Computed values

Calculations on the H_{i}-Sc_{Si} complex in 4H-SiC [P63mc] (4H polytype, charge -2, on the Si site with 4 C at 1.88 to 1.89 Å, atom: Sc with 1 H at 1.84 Å and 4 C at 2.12 to 2.16 Å, part of the defect) with HSE06 ΔSCF on r2SCAN geometries (remark: such values missed their lab check, which had only other elements) yield a Sc 2p core-level binding energy shift relative to substitutional Sc on the Si site in charge state -1 of -0.65 eV.
Calculations on Sc on Hf's site next to Ta on Hf's site in monoclinic HfO2 [P21/c] (charge 0, atom: Sc with 7 O at 2.05 to 2.30 Å, part of the defect) with HSE06 ΔSCF on r2SCAN geometries (remark: such values missed their lab check, which had only other elements) yield a Sc 2p core-level binding energy shift relative to substitutional Sc on the Hf site in charge state -1 of 0.33 eV.